First-principles data

According to vdW-DF-cx, Hf5 Se7 Te3 in P3m1 (+2.25% shear strain between [11-20] and [0001]) has a theoretical E_gap of 0.00 eV. In experiments on unstrained C (diamond, Fd-3m), the band gap is 5.6 eV (300 K). At the LDA level, cubic diamond (carbon) (-3% uniaxial strain along [001]) shows a theoretical E_gap of 3.32 eV.